Simulation summary

With r2SCAN, we obtain for a Hf_{Sc} center in Sc4RuIr3 in I4/mmm (substitution level 1/16) a substitutional energy of -0.3 eV.
With r2SCAN, we obtain for KMoPO5Cl in P4/nmm a calculated energy band gap of 1.0 eV.
Calculations on VOBr2I in C2/m with LDA (remark: doubtful: it includes the strain energy of another functional's geometry) yield a heat of formation of -1.6 eV atom⁻¹.
Calculations on Fe3Ni5 in Cmmm with EAM (force field) yield a Hill shear modulus of 61.26 GPa, an E_VRH of 161.6 GPa, an ω_max(Γ) of the simulation cell of 308.3 1/cm, a ν_H of 0.319, a polycrystalline longitudinal elastic wave velocity v_l of 5.194 km s⁻¹ and an isotropic aggregate V_S of 2.678 km s⁻¹.
With PET-MAD-S 1.6 (machine-learned potential), we obtain for CrB-type ScSi(100) (d_slab = 5.9 Å) a surface energy γ of 1.9 J/m^2.
With LDA, we obtain for U2Co2Al(100) in P4/mbm (d_slab = 14.0 Å) a work function Φ of 3.3 eV.
With TM, we obtain for Ag5PdAl9 in R3 (remark: doubtful: it includes the strain energy of another functional's geometry) a heat of formation of 0.0 eV atom⁻¹.
Calculations on a neutral V_{Se} center (next to 2 Cd and 2 Zn) in CdZn2Se3 in I-4m2 (30-atom supercell, referenced to the pure elements) with PBEsol yield an E_form of 2.6 eV.